First-principles data

We ran r2SCAN+rVV10 on Rb₅ZnO₂Te [P4/mmm] and found that its heat of formation is -1.2 eV/atom. When Ba₂YPd₄Sn₃ intermetallic [P-4m2] is calculated with r²SCAN, the volume-normalized absorption cross section of a small nanosphere in water (400–700 nm) is 26 μm²/μm³ and the volume-normalized absorption cross section of a small nanosphere in water (700–1350 nm) is 7.7 μm²/μm³. When the nickel cobalt fluoride NiCoF₄ [Cmmm] is calculated with r2SCAN+U, the conduction-band effective mass is 17.00 mₑ. When GdICl₂ [C2/m] is calculated with HSE06, the computed Eg^dir is 4.60 eV and the computed E_gap with SO coupling is 3.98 eV. We ran r²SCAN on Au2TaAl [P4mm] and found that its interband part of Im ε(ω) at a photon energy of 3 eV is 16 and its interband part of Im ε(ω) at a photon energy of 5 eV is 11. We ran r²SCAN on Zr4ZnAs [P4/mcc] and found that its magnitude of e²qQ/h at the Zn site is 7.16 MHz, its highest Zn NQR frequency is 2.15 MHz, its main component Vzz of the EFG tensor at As is 18.2 ×10²¹ V/m², its electric field gradient asymmetry η at the arsenic nucleus is 0.00, its magnitude of e²qQ/h at the As site is 137 MHz and its highest As NQR frequency is 68.6 MHz. We ran r2SCAN+rVV10 on HgS [Pm-3n] and found that its main component Vzz of the EFG tensor at S is 2.93 ×10²¹ V/m², its electric field gradient asymmetry η at the sulfur nucleus is 0.00, its magnitude of e²qQ/h at the S site is 4.92 MHz and its highest S NQR frequency is 2.46 MHz. We ran HSE06 on Ba₄Nb₂TeO₁₂ [R3m] and found that its computed bandgap energy is 4.4 eV. When MnAl intermetallic [Pnma] is calculated with r²SCAN, the shortest Mn–Al distance is 2.60 Å. We ran r²SCAN on Hf₃Pt₁₂Au intermetallic [P4/mmm] and found that its heat of formation is -0.9 eV/atom. We ran r2SCAN+rVV10 on C₂₄H₁₄F₁₂N₄O₈Rh₂ [P-1] and found that its electron effective mass mn* (density of states) is 5.6 mₑ, its 300 K effective density of conduction-band states NC is 3.4e+20 per cm³, its energy offset of the second conduction band from the first is 1.68 eV, its mh is 6.1 mₑ, its mdh* is 17 mₑ and its NV (300 K) is 1.8e+21 per cm³. We ran r2SCAN+U+rVV10 shifted to the HSE06 gap on the cesium thallium manganese chloride Cs₂TlMn₂Cl₇ [I4/mmm] and found that its ordinary index no at 589 nm (E ⊥ c) is 1.84 and its nc(589 nm) is 1.83. We ran r²SCAN on the rubidium manganese hydride Rb₃MnH₅ [I4/mcm] and found that its compression modulus is 15 GPa. When CrFe₄Co intermetallic [P4/mmm] is calculated with r²SCAN, the maximum ρλ over the transport axes is 15.5 ×10⁻¹⁶ Ω m² and the degree of transport spin polarisation is 13 %. When K2CN2 [C2/m] is calculated with r2SCAN shifted to the HSE06 gap, the direct absorption edge (α = 1 μm⁻¹) is 5.12 eV, the computed absorption onset relative to the band gap is 0.51 eV, the direct absorption edge (α = 10 μm⁻¹) is 5.77 eV, the direct optical absorption coefficient α at λ = 589 nm is 0.00 per μm and the ideal solar cell efficiency η (thickness L = 0.5 μm, direct absorption) is 0.0 %. We ran r²SCAN on NaCdF4 [P21/c] and found that its conduction-band effective mass is 3.80 mₑ.